At the r²SCAN+rVV10 level, a neutral niobium-on-cobalt antisite in cubic NiCo4Nb in F-43m (24-site supercell, all Δμ = 0 relative to the elemental phases) shows a formation energy E_f of 1.12 eV. At the HSE level, the (11-20) surface of RbScTe2 in R-3m (8.5 Å film) shows a computed direct band gap of 2.160 eV. According to PET-MAD-S 1.6 (machine-learned potential), rhombohedral In2Sc2S in R-3m has a lowest zone-centre optic mode frequency (negative when imaginary) of 46.65 cm-1. At the GGA-PBEsol level, a neutral vacancy on the oxygen sublattice (4-fold site) in orthorhombic cesium monouranate in Cmmm (28-site supercell) shows a total spin magnetic moment of the cell of 2 μB and a largest atomic spin magnetic moment of 0.388 μB. According to HISS, rhombohedral AlCdSbS (11-20) in R3m (6.4 Å thick) has a computed energy gap of 1.94 eV. At the HSE level, Ta4GaAlC2 in P-6m2 shows an electronic DOS in a window of about ±0.4 eV centered on the Fermi energy of 0.270 states/eV per atom. At the HSE level, a gallium-for-aluminum substitution (site 1 of 5) in trigonal Al5InP4Sb2 in P3m1 (sublattice concentration 1/15) shows an electronic DOS in a window of about ±0.4 eV centered on the Fermi energy of 0.052 states/eV per atom. According to LDA, a sheet of NbCo2Te3 in P21/m (1 layer) has a WF of 4.60 eV.